Simulation summary

At the ωB97M-V/SMD//B3LYP-D4 level, the first transition state in the aqueous cleavage of the Si-N bond of SiCl(OH)2-NHSiH3 (a cluster model of nitride with leftover Cl) by HF (3 further explicit waters, etchant at 1 mol/L, associative path; at this point: Si-F forms and 2 H transfers) shows a Si-N Wiberg bond order (bond to the leaving group) of 0.79, an intrinsic atomic orbital charge on the central Si of 1.73 e, an intrinsic atomic orbital charge on the leaving N of -1.20 e and a Si-F Wiberg bond order (forming bond) of 0.17. According to RPBE ΔSCF on r2SCAN+rVV10 geometries, a Cl atom (bonded to 3 Ta of the surface) of reacted HCl (split into Cl (on Ta) and H (on Ta)) on clean Ta(110) (θ = 0.81 nm⁻²) (remark: other products may be lower) has a core-level Cl 2p3/2 binding energy (from the Fermi level, calibrated to one measured line) of 199.80 eV. At the binary-encounter-Bethe (BEB) theory on Hartree-Fock orbitals with an ωB97M-V threshold level, gaseous BS (name: boron monosulfide) (remark: not checked against measurements) shows an electron-impact ionization rate coefficient (Maxwellian electrons, kT = 2 eV) of 1.5e-16 m³/s, an electron-impact ionization rate coefficient (Maxwellian electrons, kT = 3 eV) of 1.3e-15 m³/s, an electron-impact ionization rate coefficient (Maxwellian electrons, kT = 5 eV) of 8.7e-15 m³/s and an electron-impact ionization rate coefficient (Maxwellian electrons, kT = 10 eV) of 4.3e-14 m³/s. According to transition-state theory on rev-vdW-DF2//r2SCAN+rVV10, the reaction N-H* + HfCl4 → N-HfCl3* + HCl on amorphous Si₃N₄ surface with 4.3 F atoms and 4.3 NH groups per nm² (supercell area 1.16 nm², p_gas = 10 Pa) (remark: this method missed its lab check on sticking probabilities; its edge-sharing tetrahedra may be unusually reactive; one patch of a glass that a learned potential made; the slab has a lower form; with estimated vibrations) has a log10 of the net rate per site in s⁻¹, ignoring competing reactions (150 °C) of -3.1, a log10 of the net rate per site in s⁻¹, ignoring competing reactions (250 °C) of -2.5, a log10 of the net rate per site in s⁻¹, ignoring competing reactions (350 °C) of -2.1 and a log10 of the net rate per site in s⁻¹, ignoring competing reactions (450 °C) of -1.7. According to rev-vdW-DF2 on r2SCAN+rVV10 geometries, single Zn adatom on a free-standing pristine 1H-WS₂ monolayer (remark: not checked against measurements) has a barrier to pass through the sheet from where it lands of 6.76 eV. At the scalar-relativistic Hartree-Fock level, an isolated Kr⁰–Cd⁰ atom pair (zero of energy at infinitely separated atoms, lowest electronic state obtained) (remark: not checked against measurements) shows an interaction energy (1.3 Å apart) of 60.95 eV, an interaction energy (1.4 Å apart) of 42.32 eV, an interaction energy (1.5 Å apart) of 29.74 eV, an interaction energy (1.6 Å apart) of 21.11 eV, an interaction energy (1.8 Å apart) of 10.96 eV and an interaction energy (2 Å apart) of 5.958 eV. According to HSE06-D3(BJ)//r2SCAN+rVV10, tricarbonyl(trimethylenemethane)ruthenium adsorbed on a full inhibitor layer of aniline (bound by aniline + OH* → C6H6N* + H2O; 2.7 per nm²) on amorphous TiO₂ with 4.1×10¹⁴ OH/cm² (supercell area of 1.46 nm²) (remark: not checked against measurements; one patch of a glass that a learned potential made) has a molecular adsorption energy (negative if bound) of -0.97 eV. At the r²SCAN level, wurtzite AlN doped with 16.7% Lu on the cation sites ((0001) film, +3% biaxial strain, one Al₄₀Lu₈N₄₈ SQS, lowest-barrier unconstrained switching path found, 48 f.u.) (remark: not checked against measurements) shows a switching barrier of 59.9 meV per formula unit. At the r2SCAN+rVV10 level, polar orthorhombic (Pca21) HfO₂ with Yb on 6.25% of the cation sites and compensating vacancies on 1.56% of the O sites (cell and ions relaxed to zero stress, single Hf₃₀Yb₂O₆₃ SQS cell) shows a volume per cation site of 33.40 Å³ and a mean polar displacement of the anions from their fluorite sites of 0.273 Å. According to HSE06-D3(BJ)//r2SCAN+rVV10, the reaction [C2F3O2]* + MoCl5 → Cl* + [C2F3O2]MoCl4 at a full inhibitor layer of CF3COOH (bound by CF3COOH + OH* → C2O2F3* + H2O; 3.4 per nm²) on amorphous SiO₂ with 4.1×10¹⁴ OH/cm² (supercell area of 1.45 nm²) (remark: not checked against measurements; one patch of a glass that a learned potential made; the slab has a lower form) has a transition-state energy (relative to the separated reactants) of 1.35 eV, an activation barrier (from the adsorbed state) of 1.91 eV, a reaction energy (from the separated reactants to the adsorbed products) of 0.04 eV and a reaction energy (from the separated reactants to the separated products) of 0.27 eV. According to HSE06, an adatom of W on the Se face on free-standing monolayer WSSe (Janus 2H) (remark: the same atoms are lower as another defect; not checked against measurements) has a binding energy of the free neutral atom to the sheet (positive if bound) of 0.54 eV. At the PBEsol level, W3 cluster on H-terminated Si(110) (one H per top Si atom) (lowest-energy configuration found, surface reaction allowed) (remark: the same calculation in r2SCAN+rVV10 missed its lab check; it reacts with the surface, and a lower structure may well be missing) shows a binding energy per atom against isolated adatoms (positive if bound) of 0.48 eV, an energy per atom relative to the bulk metal of 2.39 eV and a binding energy per atom against free atoms (positive if bound) of 6.76 eV. According to B3LYP-D4/C-PCM, cleavage by H₃PO₄ in water of the Si–N bond of a corner Si(OH)-NH unit in the silicon nitride cage cluster Si₄(NH)₆ with its remaining corners capped by H (explicit solvation by 3 further H2O, 1 mol dm⁻³ etchant, by an associative mechanism) (remark: this method missed its lab check; ωB97M-V's Si-N barriers are far below those from measured etch rates) has a Gibbs energy rise at 25 °C (between the two points that set ωB97M-V's barrier) of 27.2 kJ/mol. According to ωB97M-V/SMD//B3LYP-D4 with 12 explicit outer waters and a learned potential's vibrations, the aqueous conversion of [BaF(H2O)7]⁺ (dodecahedral, singlet) to [BaF(H2O)7]⁺ (square antiprismatic, singlet) (remark: not checked against measurements; unsure by about 10 kJ/mol) has a standard Gibbs energy change at 25 °C of 6.0 kJ/mol. According to DD-r2SCAN, Br on O's site in monoclinic HfO2 in P21/c (in its lowest form at each charge) (remark: the supercell may bias an open shell's anisotropy; not checked against measurements) has a lowest principal value of the elastic dipole (positive if it expands the crystal) (charge 0) of 5.1 eV, a middle principal value of the elastic dipole (positive if it expands the crystal) (charge 0) of 11.2 eV and a highest principal value of the elastic dipole (positive if it expands the crystal) (charge 0) of 27.2 eV. At the harmonic transition-state theory on r2SCAN+rVV10//rev-vdW-DF2 level, the surface step Al(CH₃)₂ClI* + Cu* ⟶ Al(CH₃)ClI* + Cu(CH₃)* on θ-CuAl₂(001) terminated by Al (remark: the same calculation in rev-vdW-DF2 missed its lab check on barriers; the surface itself rearranges; the path may rise further; only an estimate, as no saddle converged) shows a log10 of the forward rate constant in s⁻¹ (200 °C, per site at unit coverages) of 7.0, a log10 of the forward rate constant in s⁻¹ (300 °C, per site at unit coverages) of 7.9 and a log10 of the forward rate constant in s⁻¹ (400 °C, per site at unit coverages) of 8.5.